Computed values

SiO2 (amorphous, surface OH: 4.1 nm⁻²), band of the Si-O stretch of O bonded to Hf and Si (mixed with the Si-O stretch of OH bonded to Si; one mode per cell) at the reacting site before the step O-H* + O-Hf(C5H5)(NMe2)2* → (O)2Hf(C5H5)(NMe2)* + HNMe2 (earlier: HfCp(NMe2)3 binds at O-H and loses NMe2 as HNMe2), 1.5 nm² supercell by DFT (PBEsol) (remark: one small patch, and a learned potential made the glass) → mean length of the stretching bonds 1.626 Å
monoclinic hafnia [P21/c], indium-indium pair (In(Hf)–In(Hf)), charge -1, spin 1/2, about C1 symmetry, nucleus: Hf with 7 O at 2.01 to 2.26 Å, 3.65 Å from the atom with the most spin by r²SCAN on HSE06 geometries (remark: this charge is never the stable one; the isotropic part lacks core polarization) → isotropic ¹⁷⁷Hf hyperfine coupling a -2.28 MHz, axial ¹⁷⁷Hf hyperfine coupling b (A∥ = a + 2b) 0.03 MHz
Ir(111), with a quarter layer of O in fcc hollows (2×2), Cl atom (in Cl3OW; bonded to W, and to Ir of the surface; one of 3 alike) of reacted WOCl4 (split into Cl3OW (on Ir and O) and Cl (on Ir)), coverage 0.98 per nm² by PBEsol ΔSCF on r²SCAN+rVV10 geometries (remark: not checked against measurements; other products may be lower) → core-level Cl 2p3/2 binding-energy shift (relative to Cl bonded to W in gaseous WOCl4, after adding the adsorbate-free surface's work function) -1.49 eV
bare TiN(100), surface Ti atom (bonded to 5 N, and to C of the adsorbate; 0.1 Å above the adsorbate-free surface's top heavy atom) beside the adsorbed product of the step AlMe3 → AlMe2* + Me*, coverage 0.86 per nm² by r²SCAN+rVV10 (remark: the program warned about the relaxation's electronic state; the product may have lower forms) → shortest bond length Ti-N 2.11 Å, longest bond length Ti-N 2.28 Å, bond length Ti-C (to the adsorbate) 2.16 Å
clean GaAs(110) surface, surface As atom (bonded to H and 3 Ga; 0.4 Å below the adsorbate-free surface's top heavy atom) beside the adsorbed product of the step H2O → OH* + H* (H2O dissociates at a bond to H), θ = 0.74 nm⁻² by r²SCAN+rVV10 (remark: the product may have lower forms) → bond length As-H 1.51 Å, shortest bond length As-Ga 2.43 Å, longest bond length As-Ga 2.57 Å
non-crystalline In2O3, In atom (bonded to 6 O at 2.06 to 2.25 Å), quenched sample no. 6, free of defects by r²SCAN with semicore states (remark: such values missed their lab check, which had only other elements; a learned potential made the glass) → quadrupole coupling C_Q of ¹¹⁵In -126 MHz
amorphous In-Ga-Zn-O (In:Ga:Zn = 3:2:1), O atom (bonded to 1 In and 2 Ga; 3.90 Å from the defect) at interstitial H (charge +1; as a hydroxyl; nearest metals Zn at 2.4 Å, In at 2.6 Å, Zn at 2.8 Å, Ga at 3.2 Å and Ga at 3.4 Å) by r2SCAN meta-GGA (remark: such values missed their lab check; a learned potential made the glass) → quadrupole coupling C_Q of ¹⁷O 4.73 MHz, field-gradient asymmetry η 0.59
C at the Si site with added H near the SiO2/Si(001) interface, interface structure 3, Si side of interface 1, d = 3.6 Å by HISS (remark: one site in one model; not checked against measurements) → binding energy (positive if bound) relative to a free H atom (charge 0 before and after) 2.32 eV, binding energy (positive if bound) relative to a free H atom (Fermi level at the VBM of Si) 2.38 eV, binding energy (positive if bound) relative to a free H atom (Fermi level at mid-gap of Si) 2.32 eV, binding energy (positive if bound) relative to a free H atom (Fermi level at the CBM of Si) 2.55 eV
hexagonal lanthana, germanium at the lanthanum position, spin state with total moment 0 μB for defect charge -1 and 1 μB for defect charge -2 by HISS (remark: one charge is never the lowest (negative U); such values missed their lab check) → relaxation energy (charge -1, from the geometry of charge -2) 2.13 eV
bare Ru(0001), band of the skeletal bend at O bonded to C and two Ru (mixed with the Ru-C stretch of CH2 bonded to O and Ru; one mode per cell) at the reacting site after the step OMe* → H2C=O* + H* (earlier: OMe is adsorbed alone), 1.0 nm² cell by rev-vdW-DF2 (remark: such values missed their lab check in r2SCAN+rVV10; the product may have lower forms) → harmonic wavenumber 485 cm-1
interstitial O near the interface of SiO2 on 4H-SiC(11-20), 0.0 Å into the amorphous SiO2 from interface 1, bonded to 3 Si at charge +2, bonded to 2 Si at charge -2 by r2SCAN meta-GGA (remark: one site in one model; a metastable level in HSE06; the defect moves or rebonds away from this site; the same calculation in HSE06 missed its lab check) → transition level above valence band of 4H-SiC (-1/-2) 1.56 eV
hydroxyl-covered (0001) face of alpha-Al2O3 with 15.3 bridged OH groups/nm², band of the antisymmetric Hf-O stretch of O bonded to two Al and Hf (mixed with the skeletal bend at Al bonded to six O; the higher in wavenumber of 2 such; one mode per cell) at the reacting site after the step O-H* + (O)2HfCl2* → (O)3HfCl* + HCl (earlier: HfCl4 binds at O-H and loses Cl as HCl, then the grafted group loses Cl as HCl to another O-H), 1.4 nm² supercell by DFT (PBEsol) (remark: the product may have lower forms) → mean length of the stretching bonds 1.914 Å